Q: What does r2SCAN+U give for YCrF6 [Fm-3m]?
A: The ⟨V<sub>Bader</sub>⟩(Y) is 12.5 Å3, the ⟨V<sub>Bader</sub>⟩(Cr) is 7.4 Å3 and the ⟨V<sub>Bader</sub>⟩(F) is 16.6 Å3.

Task: estimate the DFT-r2SCAN result for CaPd6Bi [P4/mmm].
Answer: CIELAB lightness L* 81, colour parameter a* 0.00, CIELAB yellow-blue coordinate b* 3 and CIELAB chroma 3

Task: estimate the r2SCAN shifted to the HSE06 gap result for Sr<sub>4</sub>AlTaO<sub>8</sub> [#65].
Answer: index of refraction for a-polarized light (589 nm) 1.96, b-axis refractive index at 589 nm 1.94 and n<sub>c</sub>(589 nm) 1.95

Task: estimate the r2SCAN shifted to the HSE06 gap result for Cs<sub>4</sub>Pb<sub>3</sub>F<sub>10</sub> [#139].
Answer: static refractive index n(0) 1.66, optical dielectric constant 2.77, n at 589 nm 1.70, static electronic birefringence 0.003, refractive-index anisotropy at 589 nm 0.006 and Abbe no. 27

Q: What does DFT-r2SCAN give for LaCu2SnN [Cmcm]?
A: The lanthanum 5d density of states at the Fermi energy per eV per lanthanum atom is 0.14, the lanthanum 4f density of states at the Fermi energy per eV per lanthanum atom is 0.052, the copper 3d density of states at the Fermi energy per eV per copper atom is 0.13, the tin 5s density of states at the Fermi energy per eV per tin atom is 0.051, the tin 5p density of states at the Fermi energy per eV per tin atom is 0.52 and the nitrogen 2p density of states at the Fermi energy per eV per nitrogen atom is 0.16.

Task: estimate the r2SCAN+SOC result for RbCeF<sub>5</sub> [#15].
Answer: VB spin splitting 0.00 meV, spin-splitting parameter α of the valence band 0.00 eV Å, magnitude of the conduction-band spin splitting 0.00 meV and conduction-band spin-splitting constant α 0.00 eV Å

Q: What does DFT-HSE06 give for BaZn<sub>2</sub>Sn<sub>2</sub>O<sub>7</sub> [#139]?
A: The calculated VBM–CBM gap is 2.84 eV.

Task: estimate the r2SCAN+rVV10 shifted to the HSE06 gap result for C<sub>13</sub>H<sub>8</sub>F<sub>2</sub>N<sub>4</sub>S [#15].
Answer: static refractive index n(0) 1.86, optical dielectric constant 3.48, n at 589 nm 2.01, static electronic birefringence 0.360, refractive-index anisotropy at 589 nm 0.532 and direct optical absorption onset E<sub>onset</sub> at 1 μm⁻¹ 2.23 eV